{"compound": "alpha-GaN", "system": "In–Fe complex (InGa–FeGa), charge +1, spin 2, about Cs symmetry, nucleus: Ga with 4 N at 1.93 to 1.99 Å, 3.16 Å from the atom with the most spin, mean of 2 alike", "method": "PBEsol on HSE06 geometries", "⁶⁹Ga quadrupolar coupling constant C_Q [MHz]": 15.3, "net unpaired spin inside the atomic Voronoi polyhedron [electrons]": 0.010}